NiCoSi4 in Pmmn ((100) in-plane biaxial strain of +3%, no out-of-plane cell relaxation) was studied in WC, where its calculated band gap equals 0.00 eV. Al8Ru2Ni3Rh3 in P4/mmm ((001) in-plane biaxial strain of +1%, no out-of-plane cell relaxation) was studied in HISS, where its calculated band gap equals 0.00 eV.